Simulation summary

Fe2AlGe (Fm-3m)
functional: PBEsol+DMFT
largest persistent d-electron local moment in the paramagnet: 0.258 Bohr magnetons
maximum instantaneous local moment of a d shell: 1.637 Bohr magnetons
quasiparticle mass renormalization: 1.425

Mg6TiO8 (Fm-3m)
functional: LDA+U
static dielectric constant: 11.1

ZrSi2C3 (Imm2), (100) plane strained biaxially by -3.6%
functional: r2SCAN
atomic volume: 11.5 Å^3/atom

YCu3Sb2 (P-3m1)
functional: HSE06
remark: doubtful: the cell is unstable against strain in DFT
C11: 159.5 GPa
C12: 60.03 GPa
C13: 46.13 GPa
C33: 122.8 GPa
C44: 3.90 GPa

TaV3CN3 (P4mm)
functional: r2SCAN
theoretical density: 8.619 g/cc
mean NN distance: 2.035 Å
unit-cell parameter a: 2.972 Å
lattice constant c: 8.461 Å
⟨d⟩ from the V site to its 6 NNs: 2.102 Å

KHBr2 (R-3m)
functional: DD-r2SCANH
theoretical VBM–CBM gap: 7.77 eV

ordered Sn0.5Ge0.5O (P4mm)
functional: HSE12
theoretical smallest direct gap: 3.033 eV

TaMo3N4 (P-3m1)
functional: PBEsol
C33: 798.1 GPa
C44: 237.9 GPa
Poisson's ratio (Hill): 0.244
vL (polycrystal): 7.906 km s⁻¹
polycrystalline shear wave velocity: 4.598 km s⁻¹
Debye temperature (elastic): 704.8 K